AlMe3 adsorbed on hydroxylated rutile SnO2(110), with 4.7 terminal OH and 4.7 bridging OH per nm² (0.78 intact molecules per nm²) was studied in HSE06-D3//r²SCAN+rVV10 (remark: not checked against measurements; depends on the slab's thickness; counts from the monomer, though the vapour can be largely dimers; at best metastable, as a reacted form is lower in r2SCAN+rVV10), where its adsorption energy (negative if bound) equals -1.37 eV.
Within PBEsol + Boltzmann transport, Re3N (P-6m2) (remark: the same calculation in r2SCAN missed its lab check) is found to have a phonon-limited resistivity at 373 K (along a) of 20.7 μΩ cm, a phonon-limited resistivity at 373 K (along c) of 12.8 μΩ cm and a phonon-limited resistivity at 373 K (averaged over directions) of 17.1 μΩ cm.
The reaction O-H* + Ru(EtCp)2 → O-Ru(EtCp)* + EtCpH (Ru(EtCp)2 = bis(ethylcyclopentadienyl)ruthenium) at a full inhibitor layer of (dimethylamino)trimethylsilane (bound by SiMe3(NMe2) + H* → SiC3H9* + C2H7N; 2.7 per nm²), less one molecule per cell, on amorphous Al2O3 with 7.2 OH/nm² (A = 1.11 nm², P = 10 Pa) was studied in transition-state theory on r²SCAN+rVV10 (remark: not checked against measurements; an unconfirmed saddle; one patch of a glass that a learned potential made; the slab has a lower form; with estimated vibrations), where its log10 of the net rate per site in s⁻¹, ignoring competing reactions (150 °C) equals -25.6, its log10 of the net rate per site in s⁻¹, ignoring competing reactions (250 °C) equals -21.2 and its log10 of the net rate per site in s⁻¹, ignoring competing reactions (350 °C) equals -18.2.
Within DD-r²SCAN + one-dimensional multiphonon theory with HSE06 coupling, Re on Ga's site in InGaZnO4 (P2/m) (with its cations ordered, net spin 1 μB at charge +3 and 2 μB at charge +2) (remark: from an extrapolated curve; other routes probably dominate; depends on where the coupling is taken; such values missed their lab check badly, and real capture can be far faster) is found to have a direct multiphonon capture cross-section at 300 K (electron capture at charge +3) of 3.5e-21 cm².
wurtzite AlN with Sc on 41.7% of the cation sites ((0001) film at +2% biaxial strain, one quasi-random Al28Sc20N48 cell) was studied in r²SCAN+rVV10 (remark: this method missed its lab check), where its optical permittivity perpendicular to c equals 5.21 and its optical permittivity along c equals 5.55.
Hf in place of Ga at the 180° domain wall on (21-30) in wurtzite GaN (an IDB* with a kink every 2½ cells, whose step moves those kinks, charge +1, one defect per 87 Å² of wall) was studied in HSE06 on r²SCAN+rVV10 geometries (remark: not checked against measurements; uncorrected for its images' field, which can attract the wall), where its binding energy to the wall (positive if they attract) equals 0.115 eV and its size of its energy difference between the two domains equals 0.000 eV.
The reaction O-[C5H13O2Si]* + Hf(NMe2)4 → O-Hf(NMe2)3* + [C5H13O2Si]NMe2 (Hf(NMe2)4 = tetrakis(dimethylamido)hafnium) at a full inhibitor layer of trimethoxy(propyl)silane (bound by Si(nPr)(OMe)3 + H* → SiC5H13O2* + CH4O; 2.8 per nm²), less one molecule per cell, on amorphous SiO2 with 4.1 OH/nm² (1.45 nm² supercell) was studied in r²SCAN+rVV10 (remark: not checked against measurements; an unconfirmed saddle; one patch of a glass that a learned potential made; the slab has a lower form), where its transition-state energy (relative to the separated reactants) equals 1.16 eV and its activation barrier (from the adsorbed state) equals 2.05 eV.
Within rev-vdW-DF2, CHCHC(O)CCHC on Mo(110) is found to have a shortest bond from adsorbate C to surface Mo of 2.00 Å, a shortest bond from adsorbate O to surface Mo of 2.10 Å, a longest C-C bond length within the adsorbate of 1.49 Å and a C-O bond length within the adsorbate of 1.38 Å.
Within PBEsol on r²SCAN geometries, vacancy-mediated Mg diffusion in cubic RuAl (Pm-3m, no. 221) (substituting for Al, as a complex with a vacant Al site) (remark: not checked against measurements; a structure wasn't relaxed in its final electronic state; the vacancy wasn't relaxed in its final electronic state) is found to have a solute-vacancy binding energy (positive if they attract) of 0.26 eV.
Within HISS, a stack of SiO2 on GaN(1-100) (interface 2) (remark: one small model of the interface; the same calculation in HSE06 missed its lab check) is found to have a valence band offset (VBM of GaN less that of amorphous SiO2) of 1.50 eV and a conduction band offset (CBM of amorphous SiO2 less that of GaN) of 2.99 eV.
Within CCSD(T)//ωB97X-D3(BJ), the gas-phase DEA reaction AlH2Br + e⁻ → AlHBr + H⁻ (remark: not checked against measurements) is found to have a thermochemical threshold energy at 0 K of 2.83 eV.
Within rev-vdW-DF2//r²SCAN+rVV10, the reaction HfCp2Me2 → HfC12H16* (in which its Hf-C bond parts; HfCp2Me2 = bis(cyclopentadienyl)dimethylhafnium) on amorphous MoO3 with 4.1 OH per nm² (a model of molybdenum's native oxide) (1.46 nm² cell) (remark: not checked against measurements; one patch of a glass that a learned potential made) is found to have a reaction energy (from the separated reactants to the adsorbed products) of -3.12 eV.